Simulation summary

At the ωB97M-V//r2SCAN+rVV10 level, the ligand transfer O* + SOCl2 → O-SOCl* + Cl*, which hands Cl to a top Hf atom (originally bonded to 5 O) on bare amorphous HfO2 (1.19 nm² cell) (remark: not checked against measurements; one patch of a glass that a learned potential made) shows an adsorption energy before reaction (negative if bound) of -0.94 eV and a reaction energy (from the separated reactants to the product) of -3.86 eV. According to DFT-r2SCAN, an In atom (bonded to 5 O; to 6 O without the defect; 2.39 Å from the defect) at an O vacancy holding two H (charge +2; as one H on metal and a hydroxyl; the missing O was bonded to 1 In and 2 Ga; nearest metals Ga at 1.8 Å, Ga at 1.9 Å, In at 2.4 Å, Ga at 3.4 Å and In at 3.8 Å) in amorphous In-Ga mixed oxide with a molar In-to-Ga ratio of 1:1 (remark: not checked against measurements; a learned potential made the glass; without the cell's charged background, about 0.2 eV higher per unit of positive charge; with the core hole its sign may differ) has an initial-state In 1s binding-energy shift (relative to its element's mean in the defect-free film) of 0.14 eV and an initial-state In 1s binding-energy shift (relative to the same atom without the defect) of 0.46 eV. According to ωB97M-V//PBE0-D3(BJ), the gas-phase reaction TiMe(OMe)3 → Ti(OMe)3 + Me has a bond dissociation enthalpy at 298 K of 231.8 kJ/mol, a Gibbs energy of reaction at 298 K and 1 bar of 175 kJ/mol, a Gibbs energy of reaction at 500 K and 1 bar of 136 kJ/mol and a Gibbs energy of reaction at 700 K and 1 bar of 97 kJ/mol. At the DFT-PBEsol level, La-doped monoclinic Hf0.75Zr0.25O2 (P21/c) with La on 6.25% of cation sites and charge-compensating vacancies on 1.56% of O sites (no applied stress, one SQS realization with cell contents Hf23Zr7La2O63) shows a mean static permittivity (at fixed strain) of 19.6, a lowest principal static permittivity (at fixed strain) of 16.3, a middle principal static permittivity (at fixed strain) of 20.5 and a highest principal static permittivity (at fixed strain) of 22.0. At the r2SCAN+rVV10//rev-vdW-DF2 level, the reaction Ru(MeCp)2* → Ru(cyclo[C(CH2)CHCHCHCH])(MeCp)* + H* on Ru(0001) (remark: the same calculation in rev-vdW-DF2 missed its lab check) shows an activation barrier from the adsorbed reactant of 0.41 eV and an energy of the transition state relative to the gas-phase reactant of -1.23 eV. At the rev-vdW-DF2 on r2SCAN+rVV10 geometries level, the reaction Al-O + NH3 → Al-NH2 + H-O of one molecule with one Al-O bond in a-Zr2Al2O7 (averaged over 3 representative bonds) (remark: barely checked against measurements; a learned potential made the glass; probably about 0.2 eV too low, to judge by coupled cluster on molecules; the search is unsure in glasses with a metal; at some sites the attacked bond doesn't fully break; at some sites it includes a lasting rearrangement of the glass) shows a transition-state energy (relative to the free gas and the empty glass) of 2.79 eV. According to RPBE//rev-vdW-DF2, the surface reaction CCO_ads → CO_ads + C_ads over Pt(111) has an activation barrier from the adsorbed reactant of 0.92 eV. At the DFT-r2SCAN level, an In atom (bonded to 4 O; to 5 O without the defect; 2.45 Å from the defect) at an O vacancy (charge 0; the missing O was bonded to 2 In and 2 Zn; nearest metals Zn at 2.1 Å, In at 2.3 Å, Zn at 2.3 Å, In at 2.5 Å and Zn at 2.9 Å) in a-InGaZnO (In:Ga:Zn = 5:1:6) (remark: such values missed their lab check, which had only other elements; a learned potential made the glass; it may ionize in a larger cell) shows a quadrupole coupling C_Q of ¹¹⁵In of 367 MHz and a field-gradient asymmetry η of 0.43.